Calculated properties

Within HSE06, bismuth disulfide (space group C2/m) (carriers: holes) is found to have a HSE06 hole effective mass along the lightest direction of 0.27 m₀, a HSE06 hole effective mass along the heaviest direction of 1.29 m₀, an assured hole density-of-states effective mass (HSE06) of 0.65 m₀, a p-type Fermi surface complexity factor calculated with the HSE06 hybrid functional of 4.1, an assured valence-band Fermi surface complexity factor N_v*K* from HSE06 of 1.4 and a minimum same-k energy spacing between the topmost valence band and the next near the valence band maximum in HSE06 of 0.03 eV.
Within HSE06, MgCdSn2P4 (space group I-4) (carriers: holes) is found to have a HSE06 hole effective mass along the lightest direction of 0.53 m₀, a HSE06 hole effective mass along the heaviest direction of 0.61 m₀, an assured hole density-of-states effective mass (HSE06) of 0.68 m₀, a p-type Fermi surface complexity factor calculated with the HSE06 hybrid functional of 1.3, an assured valence-band Fermi surface complexity factor N_v*K* from HSE06 of 1.3 and a minimum same-k energy spacing between the topmost valence band and the next near the valence band maximum in HSE06 of 0.01 eV.
Within HSE06, AgCd2InS4 (space group Pmn21) (carriers: holes) is found to have a HSE06 hole effective mass along the lightest direction of 0.95 m₀, a HSE06 hole effective mass along the heaviest direction of 1.67 m₀, an assured hole density-of-states effective mass (HSE06) of 1.53 m₀, a p-type Fermi surface complexity factor calculated with the HSE06 hybrid functional of 1.3, an assured valence-band Fermi surface complexity factor N_v*K* from HSE06 of 1.3 and a minimum same-k energy spacing between the topmost valence band and the next near the valence band maximum in HSE06 of 0.02 eV.
Within HSE06, GeSiTe3 (space group P21/c) (carriers: holes) is found to have a HSE06 hole effective mass along the lightest direction of 0.65 m₀, a HSE06 hole effective mass along the heaviest direction of 3.21 m₀, an assured hole density-of-states effective mass (HSE06) of 2.70 m₀, a p-type Fermi surface complexity factor calculated with the HSE06 hybrid functional of 3.9, an assured valence-band Fermi surface complexity factor N_v*K* from HSE06 of 3.5 and a minimum same-k energy spacing between the topmost valence band and the next near the valence band maximum in HSE06 of 0.05 eV.